First-principles data

According to r2SCAN-D4//ωB97X-D3(BJ), the gas-phase dissociative ionization e⁻ + Si2Me6 → SiMe2(SiMe3)⁺ + CH3 + 2 e⁻ (remark: not checked against measurements) has a minimum energy thermochemically required for the reaction at 0 K of 9.59 eV.

According to ωB97M-V/SMD//B3LYP-D4 with 12 explicit outer waters, the aqueous half-reaction [VO(OH)(H2O)4]²⁺ + e⁻ ⇌ [VO(OH)(H2O)4]⁺ (remark: the method's mean absolute error on like measurements is 0.19 V) has a standard electrode potential vs SHE of 1.33 V.

According to LAK on r2SCAN geometries, an O atom (bonded to 4 In; 2.80 Å from the defect) at an O vacancy holding two H (charge +2; as one H on metal and a hydroxyl; the missing O was bonded to 1 In and 2 Ga; nearest metals Ga at 1.8 Å, Ga at 1.9 Å, In at 2.4 Å, Ga at 3.4 Å and In at 3.8 Å) in indium gallium oxide (amorphous, 1 In per 1 Ga) (remark: such values missed their lab check; a learned potential made the glass) has a C_Q(¹⁷O) of 1.94 MHz.

According to ωB97X-D3(BJ), gaseous IrCl(CO)3⁻ (doublet, anion of: tricarbonylchloroiridium) has a zero-point energy correction of 0.691 eV, a lowest normal-mode frequency (harmonic) of 31 cm^-1 and a max. harmonic vib. freq. of 2096 cm^-1.

According to HSE06-D3(BJ)//r2SCAN+rVV10, the reaction O-H* + Hf(MeCp)2Me(OMe) → O-Hf(MeCp)2Me* + MeOH (Hf(MeCp)2Me(OMe) = methoxo(methyl)bis(methylcyclopentadienyl)hafnium) at a full inhibitor layer of acetic acid (bound by AcOH + OH* → C2H3O2* + H2O; 3.4 per nm²), less one molecule per cell, on non-crystalline SiO2 with 4.1 surface OH groups per square nanometer (1.45 nm² cell) (remark: not checked against measurements; one patch of a glass that a learned potential made; the slab has a lower form) has a ΔE‡ relative to the separated reactants of -0.23 eV, an activation barrier from the adsorbed state of 0.89 eV, a transition-state destabilization by the inhibitor (positive if raised), inhibited minus uninhibited surface at their respective best sites of 0.72 eV, an adsorbed-product state energy with respect to the isolated reactants of -0.45 eV and a net reaction energy with reactants and products at infinite separation of -0.66 eV.

At the r2SCAN+rVV10 level, layered hexagonal (held flat) GaN with Sc on 41.7% of the cation sites (clamped to the wurtzite phase's (0001) plane at +3% biaxial strain, one quasi-random Ga28Sc20N48 cell) shows a Bader charge of Ga (average) of 1.67 e, a Bader charge of Sc (average) of 1.89 e and a Bader charge of N (average) of -1.76 e.

At the DFT-PBEsol level, a Cu self-adatom on Cu(111) with 25 at.% Si in the outermost layer (remark: the same calculation in r2SCAN+rVV10 missed its lab check on metal adatoms; the added element's arrangement is assumed) shows an adsorption energy relative to the free atom (negative = bound) of -3.067 eV.

At the PBEsol on rescaled r2SCAN geometries level, a freestanding 1.79 nm thick membrane with (100) surface orientation, made of NiSi2 (nickel disilicide) (Fm-3m) (13 atomic layers, both faces Si-terminated, 300 K, current along [011]) (remark: not checked against measurements) shows a ballistic conductance per unit width at E − EF = -0.2 eV of 14.4 G₀/nm, a ballistic conductance per unit width at E − EF = -0.1 eV of 14.8 G₀/nm, a ballistic conductance per unit width at E − EF = +0.1 eV of 16.0 G₀/nm and a ballistic conductance per unit width at E − EF = +0.2 eV of 16.0 G₀/nm.

At the PBE0-D3(BJ)//ωB97X-D3(BJ) level, the gas-phase ion-pair formation e⁻ + SiMe(OMe) → SiMe⁺ + OCH3⁻ + e⁻ (remark: not checked against measurements) shows a minimum energy thermochemically required for the reaction at 0 K of 10.19 eV.

At the DFT-r2SCAN level, the bound H–vacancy pair, with the vacancy on the Ta site, in TaN (tantalum nitride) (P-62m) (the lowest of the inequivalent Ta sites, H next to 3 Ta and 6 N) (remark: not checked against measurements) shows a binding energy of interstitial hydrogen to the vacancy excluding ZPE (positive for attraction) of 1.30 eV and a ZPE-corrected binding energy of interstitial hydrogen to the vacancy (positive for attraction) of 1.30 eV.

At the rev-vdW-DF2 level, cyclo-C(CCH2)CHCHCHCH adsorbed on the Al/Ir-terminated IrAl(110) surface shows a zero-point energy change on adsorption (ΔZPE) of 0.05 eV, a q_Bader(ads) of -0.97 e, a ΔWF on adsorption, 1.02 nm² per adsorbate of -0.83 eV and a highest adsorbate normal-mode frequency (harmonic approximation) of 3108 cm^-1.

According to r2SCAN+rVV10, antipolar orthorhombic (Pbca) ZrO2 with Lu on 6.25% of the cation sites and Ta on 6.25% of the cation sites (stress-free, one quasi-random Zr28Lu2Ta2O64 cell) has a volume per cation of 33.61 Å^3.

According to B2GP-PLYP-D3(BJ)//ωB97X-D3(BJ), the gas-phase dissociative electron attachment e⁻ + TiCl3(OSiMe3) → TiCl2(OSiMe3) + Cl⁻ (remark: not checked against measurements) has a minimum energy thermochemically required for the reaction at 0 K of 0.65 eV.

According to HSE06+D3(BJ)//r2SCAN+rVV10, a single Nb adatom on monolayer MoS2 (unreacted with the surface) (remark: the same calculation in r2SCAN+rVV10 missed its lab check) has a single-atom adsorption strength relative to the gas-phase atom (higher = more strongly bound) of 2.85 eV.

According to scalar-relativistic LDA, a free pair of neutral oxygen and gold atoms (lowest electronic state found, relative to the separate atoms) (remark: not checked against measurements) has an interatomic potential at 0.5 Å of 957.7 eV, an interatomic potential at 0.6 Å of 520.8 eV, an interatomic potential at 0.7 Å of 291.7 eV, an interatomic potential at 0.8 Å of 168.6 eV, an interatomic potential at 0.9 Å of 99.08 eV and an interatomic potential at 1 Å of 57.81 eV.

At the r2SCAN+rVV10 level, Au (single atom) / free-standing pristine 1L GaSe (where it lands, in a periodic sheet of 64 atoms) shows a HOMO energy relative to the vacuum level on the atom's side of -5.07 eV and a LUMO level, with the atom-side vacuum level as zero of -4.48 eV.

According to DFT (LDA), wurtzite AlN containing 33.3 at.% scandium relative to total cations ((0001) film at 0% biaxial strain, one quasi-random Al32Sc16N48 cell) (remark: not checked against measurements) has an a-axis length of 3.246 Å and a c-axis lattice parameter of 4.918 Å.

According to DFT-r2SCAN, the (431) twin/matrix interface in β-Sn (remark: this method missed its lab check; r2SCAN puts another bulk phase lower; a lower structure may exist; sensitive to the k-points) has an interfacial energy of the grain boundary of 0.206 J/m² and a GB excess volume per unit area of 0.20 Å.

According to ωB97M-V//ωB97X-D3(BJ), the gas-phase dissociation V(NEtMe)4⁺ → V(NEtMe)3 + NEtMe⁺ (rearranged) (remark: not checked against measurements) has a dissociation energy at 0 K of 2.03 eV.

According to r2SCAN+rVV10, an inhibitor layer of pyridine (bound by pyridine → C5H4N* + ½ H2) on bare Mo(110) surface (1.54 nm² cell) (remark: this method missed its lab check on layers' densities and losses) has a differential adsorption reaction energy per molecule, 0 → 0.7 molecules/nm² (negative = exothermic) of -2.46 eV, a differential adsorption reaction energy per molecule, 0.7 → 1.3 molecules/nm² (negative = exothermic) of -2.07 eV, a differential adsorption reaction energy per molecule, 1.3 → 2 molecules/nm² (negative = exothermic) of -1.74 eV, a differential adsorption reaction energy per molecule, 2 → 2.6 molecules/nm² (negative = exothermic) of -2.04 eV, a differential adsorption reaction energy per molecule, 2.6 → 3.3 molecules/nm² (negative = exothermic) of -2.33 eV and a differential adsorption reaction energy per molecule, 3.3 → 3.9 molecules/nm² (negative = exothermic) of -1.79 eV.

According to DFT-HSE06, Si on Al's site in rhombohedral LaAlO3 (R-3c) has a Si–O nearest-neighbour bond length for charge +1 of 1.81 Å and a magnitude of the Si displacement from its lattice site for defect charge +1 of 0.00 Å.

At the HSE06+rVV10 on r2SCAN+rVV10 geometries level, one Ni adatom on free-standing monolayer 1H-MoS2 with two S vacancies, one per face at the closest possible separation, under 6% biaxial tensile strain (remark: the same calculation in r2SCAN+rVV10 missed its lab check) shows an adsorption energy at the most stable site, relative to the isolated atom (positive = bound) of 4.50 eV and an energy at the most stable site relative to an adatom on the pristine sheet of -1.91 eV.

At the B3LYP-D4/C-PCM level, the fourth transition state in the aqueous cleavage of the Hf-O bond of Hf(OH)3-OHf(OH)3 (a cluster model of HfO2) by HF2⁻ (no further explicit waters, etchant at 1 mol/L, a path on which the metal first binds the new group; at this point: Hf-O breaks) shows a length of the Hf–O bond to the leaving group of 2.947 Å and a magnitude of the imaginary wavenumber of 113 cm^-1.

According to ωB97X-D3(BJ), gaseous AlF(OH)2 (name: fluorodihydroxoaluminium) has a Hirshfeld charge of the aluminum atom of 0.76 e, a Hirshfeld charge of the fluorine atom of -0.30 e and a partial charge per OH ligand by Hirshfeld partitioning of -0.23 e.

At the r2SCAN on PBEsol geometries level, amorphous Cu20Al80 (melt-quenched) (remark: a learned potential made the glass) shows an approx. PDOS_Cu(EF)/ΣPDOS(EF) of 40 % and an approx. PDOS_Al(EF)/ΣPDOS(EF) of 60 %.

According to harmonic transition-state theory on RPBE//rev-vdW-DF2, Al(N(CH3)2)(C2H5)(ad) dissociation to Al(C2H5)(ad) + N(CH3)2(ad) over Al3Ta(110) (Al termination) has a log10 of the forward rate coefficient in s⁻¹ at 200 °C of 4.7, a log10 of the forward rate coefficient in s⁻¹ at 300 °C of 6.2, a log10 of the forward rate coefficient in s⁻¹ at 400 °C of 7.3 and a lg(k_rev/s⁻¹) at 300 °C, site-normalised, unit coverages of 9.0.

According to r2SCAN+rVV10, the (010) 180° domain wall in orthorhombic Pca21 ZrO2 (with the tetragonal pattern reversed and the polar layers in register, which is locally Pbca, strained across the polar axis by +3% along a and 0% along b) (remark: not checked against measurements) has a γDW of 18.7 mJ/m², an Eb for whole-wall migration by one step, oxygen staying within its cation tetrahedron of 626.3 mJ/m², an intrinsic coercive field for rigid wall motion at 0 K, with O atoms staying within their cation tetrahedra of 35 MV/cm, a cross-wall polarization change (O staying in its cation tetrahedron) of 93.2 μC cm⁻² and an interfacial expansion normal to the DW of -6 pm.

According to scalar-relativistic r2SCAN, a free pair of neutral titanium and tungsten atoms (lowest electronic state found, the interaction energy over the bare nuclei's repulsion) (remark: not checked against measurements) has an interatomic screening function at 0.3 Å separation of 0.117, an interatomic screening function at 0.35 Å separation of 0.0909, an interatomic screening function at 0.4 Å separation of 0.0709, an interatomic screening function at 0.45 Å separation of 0.0556, an interatomic screening function at 0.5 Å separation of 0.0442 and an interatomic screening function at 0.6 Å separation of 0.0289.

According to r2SCAN+rVV10, the reaction BH3(g) → BH2* + H* (dissociative adsorption) at the two atoms of one dimer (bare Si and bare Si) on uncovered Si0.25Ge0.75(001) growth surface with 2×1 surface symmetry (2.51 nm² cell) (remark: not checked against measurements; one random arrangement of the alloy) has an adsorption energy before reaction (negative if bound) of -2.17 eV and an overall reaction energy, from the separated reactants to the product of -2.11 eV.

According to HISS, a single N-for-O substitution in an amorphous oxide with cation composition In:Ga:Zn = 10:1:1 (at an O site originally bonded to In at 2.07 Å, In at 2.10 Å, In at 2.16 Å, Fermi level at the conduction band minimum, against ½N2 and ½O2) (remark: a learned potential made the glass; not checked against measurements, and a related check on crystals missed; a single hole may be bound too weakly; one site in one model) has a ΔEf (charge 0) of 4.52 eV.

According to DFT-r2SCAN, Nb migration by the vacancy mechanism in Nb (Im-3m) (path: a nearest-neighbour hop) (remark: an unconfirmed saddle; the same calculation in PBEsol missed its lab check) has a pressure derivative of the migration barrier, dE_m/dP of -0.3 Å^3, a rate of change of the diffusion barrier with equibiaxial tensile strain in the (110) plane, lowest value over orientations of -82 meV/%, a maximum ∂Em/∂ε_biax over orientations, (110) plane, tensile strain positive of 85 meV/% and a strain coefficient of the migration energy under uniaxial tension along [100] of 1 meV/%.

At the LAK on r2SCAN geometries level, an O atom (bonded to 1 In, 2 Ga and 1 Zn; 3.12 Å from the defect) at an O vacancy holding one H (charge -1; as H on metal; the missing O was bonded to 1 In, 1 Ga and 1 Zn; nearest metals Zn at 1.5 Å, Ga at 2.0 Å, In at 2.8 Å, In at 3.2 Å and Ga at 3.3 Å) in a-InGaZnO4 cooled at a rate of 270 × 10¹² K/s (remark: such values missed their lab check; a learned potential made the glass; it may ionize in a larger cell; metals trap two of the electrons, and in HSE06 such forms are almost never as stable as charge +1; the sign means little, as η is near 1) shows a C_Q(¹⁷O) of 2.05 MHz.